Computed values

RP Ba5Sn4O13, stress-free | HSE06 on r2SCAN+rVV10 geometries (remark: not checked against measurements) | ΔE vs. 4 BaSnO3 (perovskite) + 1 BaO (rock salt): -458.6 meV per formula unit